Calculations on the reaction H2O* → OH* + H* on N-terminated ε-TaN(10-11) with RPBE//rev-vdW-DF2 yield a forward activation barrier from the adsorbed reactant of 0.27 eV and a transition-state energy relative to the gas-phase reactant of -0.54 eV.

With r2SCAN+rVV10, we obtain for the reaction Si2H6(g) → Si2H5* + H* (dissociative adsorption) at facing atoms of two dimer rows (bare Si and bare Si) on clean Si(001) 2×1 (2.36 nm² cell) (remark: the saddle may be that of another motion) a ZPE contribution to the surface reaction barrier Ea, referenced to the adsorbed reactant of 0.00 eV and a ΔZPE of the transition state relative to the separated reactants of 0.03 eV.

Calculations on a Si atom (bonded to H and 3 C) of intact adsorbed SiHMe3 on pristine TiN(100) (coverage 0.86 per nm²) with PBEsol ΔSCF on r2SCAN+rVV10 geometries (remark: its lab check passed, but had no case like this; the hole is probably overscreened in this small cell) yield a Si 2p3/2 binding energy (referenced to the Fermi level, calibrated to one measured line) of 101.88 eV.

With LAK on r2SCAN+rVV10 geometries, we obtain for 2H-stacked WS2 (P63/mmc) in which arsenic substitutes for 2.08% of the sulfur atoms (impurity density 7.7×10²⁰ cm⁻³) (bulk layered crystal, periodic array of neutral dopants, at the undoped r2SCAN+rVV10 lattice, no spin-orbit coupling) (remark: the same calculation in HSE06 missed its lab check) a calculated hole-induced band gap change in the pristine host (jellium model, equal carrier density) of 0.003 eV, a m*_opt (undoped host + jellium, same hole concentration) of 0.777 m_0 and a ħω_p (unscreened, undoped host with jellium background, equal hole density) of 1.17 eV.

With r2SCAN+rVV10, we obtain for the etch step *WOCl2 + *Cl → WOCl3(g) (the W is an adatom, and takes Cl from the terrace) on W(110) + 3.5 Cl nm⁻² (terrace) (1.13 nm² cell) an interatomic W-Cl distance in the activated complex (bond made by the reaction) of 2.55 Å, a r‡(W-Cl), shorter of two cleaved bonds of 3.41 Å, a W-Cl distance at the transition state, a bond that the reaction breaks, longer of two of 4.90 Å and a lower bound on the imaginary-mode wavenumber of the transition state of 43 cm^-1.

With PBE0-D3(BJ)//ωB97X-D3(BJ), we obtain for the reactant complex of the gas-phase reaction Hf(N(CH3)2)3Cp + Si(OH)(NH2)3 → Hf(OSi(NH2)3)(N(CH3)2)3 + CpH (singlet; second reactant: a molecular model of a silanol on nitride; surface modeled: silicon nitride) (remark: not checked against measurements) a H(298 K) − ΣH(free reactants, 298 K) of -37.0 kJ/mol.

With a collision-limit estimate on CCSD(T)//PBE0-D3(BJ), we obtain for the gas-phase reaction TaF3Cl2 → TaF3Cl + Cl (remark: not checked against measurements) a log₁₀ of the upper-bound high-pressure-limit rate coefficient in s⁻¹ at 200 °C of -26.7, a log₁₀ of the upper-bound high-pressure-limit rate coefficient in s⁻¹ at 300 °C of -19.0 and a log₁₀ of the upper-bound high-pressure-limit rate coefficient in s⁻¹ at 400 °C of -13.6.

With binary-encounter-Bethe (BEB) theory on Hartree-Fock orbitals with an ωB97M-V threshold, we obtain for gaseous Ru(CO)4(OH2) (name: aquatetracarbonylruthenium) (remark: not checked against measurements; Hartree-Fock's electronic state may differ from DFT's) a total ionisation cross section σ_ion for 8 eV electrons of 0.0317 Å², a total ionisation cross section σ_ion for 10 eV electrons of 0.547 Å², a total ionisation cross section σ_ion for 12 eV electrons of 1.21 Å², a total ionisation cross section σ_ion for 15 eV electrons of 2.34 Å², a total ionisation cross section σ_ion for 20 eV electrons of 4.74 Å² and a total ionisation cross section σ_ion for 30 eV electrons of 10.1 Å².

Calculations on gaseous InBr3(thf) (name: tribromo(tetrahydrofuran)indium) with B2GP-PLYP-D3(BJ)//ωB97X-D3(BJ) (remark: not checked against measurements) yield a VIE of 10.09 eV, an adiabatic ionisation potential (AIP) of 9.21 eV, an electron affinity (vertical) of 0.37 eV, an adiabatic electron affinity (AEA) of 1.54 eV and a VDE of the anion of 2.56 eV.

Calculations on the reaction Mo(CH3NCH2)(N(CH3)2)* → Mo(N(CH3)2)* + CH3NCH2* on Si-terminated Mo3Si(110) with harmonic transition-state theory on RPBE//rev-vdW-DF2 yield a log10 of the forward rate constant in s⁻¹ at 200 °C of 4.3, a log10 of the forward rate constant in s⁻¹ at 300 °C of 6.1, a log10 of the forward rate constant in s⁻¹ at 400 °C of 7.3 and a log10 kb (s⁻¹ per site, unit coverages) at 300 °C of 10.6.

Calculations on Hf(NO3)4 adsorbed on a full inhibitor layer of acetic acid (bound by AcOH + NH2* → C2H3O2* + NH3; 4.3 per nm²) on amorphous Si3N4 with 4.3 NH2 and 4.3 NH per nm² (1.16 nm² cell, gas at 10 Pa) with transition-state theory on rev-vdW-DF2//r2SCAN+rVV10 (remark: not checked against measurements; one patch of a glass that a learned potential made; the slab has a lower form; with estimated vibrations) yield a base-10 logarithm of the equilibrium fractional coverage of the intact adsorbate at 250 °C, without reactions of -6.7.

Calculations on gaseous ZnEt2(NCMe)⁺ (doublet, cation of: (acetonitrile)diethylzinc) with ωB97X-D3(BJ) yield a Hirshfeld atomic charge of Zn of 0.56 e, a least positive Hirshfeld charge on one ethyl ligand of -0.07 e, a most positive Hirshfeld charge on one ethyl ligand of 0.18 e, a Hirshfeld charge on the acetonitrile ligand of 0.33 e, a spin population (Hirshfeld) of the zinc atom of 0.12 and a lowest Hirshfeld spin population on one ethyl ligand of 0.16.

With LDA, we obtain for layer-doped Pca21 ZrO2 (La cation fraction 6.25%, adjacent cation planes parallel to the ab plane filled in succession, charge compensated by vacancies on 1.56% of the O sublattice) (stress-free, Zr30La2O63 cell, single domain, axis 1 the long one and 3 along the polarization as counted from fluorite) (remark: not checked against measurements) a C11 of 369 GPa, a C22 of 355 GPa, a C33 of 330 GPa, a C23 of 110 GPa, a C13 of 125 GPa and a C12 of 157 GPa.

With PBE0-D3(BJ)//ωB97X-D3(BJ), we obtain for TaHF⁺ formation from gas-phase TaH2F (e⁻ + TaH2F → TaHF⁺ + H + 2e⁻) (remark: not checked against measurements) a thermodynamic energy threshold E_thr at 0 K of 10.80 eV.

Calculations on a Cr_{Hf} center in m-hafnium oxide (net spin 2 μB at charge 0 and 3 μB at charge -1) with DD-r2SCAN (remark: such barriers missed their lab check, and real ones can be far lower) yield an electron capture barrier Eb (classical, CCD, initial charge state q = 0) of 2.39 eV.

With binary-encounter-Bethe (BEB) theory on Hartree-Fock orbitals with an ωB97M-V threshold, we obtain for gaseous SnMe3(CF3) (name: trimethyl(trifluoromethyl)tin) (remark: not checked against measurements) an ionization rate constant Kiz for Maxwellian electrons at Te = 2 eV of 2.7e-16 m³/s, an ionization rate constant Kiz for Maxwellian electrons at Te = 3 eV of 2.4e-15 m³/s, an ionization rate constant Kiz for Maxwellian electrons at Te = 5 eV of 1.7e-14 m³/s and an ionization rate constant Kiz for Maxwellian electrons at Te = 10 eV of 9.7e-14 m³/s.

With HSE06, we obtain for nitrogen vacancy near the a-Al2O3/a-Si3N4 interface (0.2 Å into the amorphous Si3N4 from interface 2, at a site bonded to 2 Al + 2 Si) (remark: one site in one model; a metastable level; this method missed its lab check; includes rebonding) a vertical charge transition level above the VBM of amorphous Si3N4 (charge +1 → 0) of 3.48 eV, an E_rel (q: +1 → 0, after the vertical transition) of 1.83 eV, a vertical charge transition level above the VBM of amorphous Si3N4 (charge 0 → +1) of 0.35 eV, an E_rel (q: 0 → +1, after the vertical transition) of 1.29 eV and a total mass-weighted displacement, +1/0 of 5.0 amu^½ Å.

With r2SCAN + T-matrix and Boltzmann transport, we obtain for a Zn_{Al} center in zinc-blende aluminum arsenide (charge -1, no free-carrier scattering, 1e20 defects/cm³) (remark: this method missed its lab check on dopants that give free carriers; the defect's scattering is probably a little low) a lattice thermal conductivity κL at 200 K of 69.8 W/m·K, a lattice thermal conductivity κL at 400 K of 38.3 W/m·K and a lattice thermal conductivity κL at 600 K of 26.6 W/m·K.

Calculations on Sn substitutional at the Mo site of freestanding single-layer 2H-MoSe2 with r2SCAN+rVV10 + SOC (remark: such values missed their lab check) yield a transition level ε(+/0) measured from the VBM of 0.08 eV, a transition level ε(+/0) measured down from the CBM of 1.39 eV, a vacuum-referenced (+1/0) charge transition level of -5.40 eV, a transition level ε(0/-) measured from the VBM of 0.81 eV, a transition level ε(0/-) measured down from the CBM of 0.66 eV and a vacuum-referenced (0/-1) charge transition level of -4.67 eV.

With RPBE//rev-vdW-DF2, we obtain for an adlayer of ScCp on Al/Sc-terminated Al3Sc(111) (1.16 nm² cell) (remark: not checked against measurements) an adlayer formation energy per adsorbate at 0.9/nm², with bulk Sc, gaseous CH4 and gaseous H2 as reference states of 4.69 eV, an adlayer formation energy per adsorbate at 1.7/nm², with bulk Sc, gaseous CH4 and gaseous H2 as reference states of 4.82 eV, an adlayer formation energy per adsorbate at 2.6/nm², with bulk Sc, gaseous CH4 and gaseous H2 as reference states of 4.72 eV, an adlayer formation energy per adsorbate at 3.4/nm², with bulk Sc, gaseous CH4 and gaseous H2 as reference states of 4.97 eV, an adlayer formation energy per adsorbate at 4.3/nm², with bulk Sc, gaseous CH4 and gaseous H2 as reference states of 5.53 eV and an adlayer formation energy per adsorbate at 5.2/nm², with bulk Sc, gaseous CH4 and gaseous H2 as reference states of 5.86 eV.

Calculations on HfCl4/α-Al2O3(0001) (clean surface) (coverage 0.73 per nm², reacted: split into HfCl3 (on Al and O) and Cl (on Al), 1 Hf-Cl bond opened) with HSE06-D3//r2SCAN+rVV10 (remark: not checked against measurements; other products may be lower) yield an E_ads for reactive adsorption from the gas phase (negative if exothermic) of -4.83 eV.

With r2SCAN+rVV10//rev-vdW-DF2, we obtain for the reaction Ru(EtCp)2* → Ru(EtCp)* + (EtCp)* on Ru(0001) precovered with 7.5 O per nm² (1.59 nm² cell) (remark: the same calculation in rev-vdW-DF2 missed its lab check on clean surfaces' barriers; the clean surface's value is doubtful; DFT didn't follow the whole path) a transition-state destabilization relative to the clean surface, both energies referenced to the gas (positive = less stable) of 0.34 eV.

Calculations on an AbC AbC-stacked parallel PtSe2-on-HfS2 heterobilayer (sites lettered from the bottom, anions in capitals, strained to a common lattice) with optB86b-vdW (remark: not checked against measurements; sensitive to the choice of valence shells) yield a d_int (distance between the layers' facing atomic planes) of 2.953 Å.

Calculations on a regular Hf-O bond near the interface of orthorhombic Hf0.5Zr0.5O2(100) on amorphous SiO2 (0.2 Å into the orthorhombic Hf0.5Zr0.5O2 from interface 1, total charge 0, reaction: Hf-O + H2 → Hf-H + H-O) with HISS (remark: one path at one site in one model; not checked against measurements) yield a barrier for the forward reaction of 2.35 eV, a reverse barrier of 1.92 eV and an energy difference between final and initial states, E_f − Ei of 0.43 eV.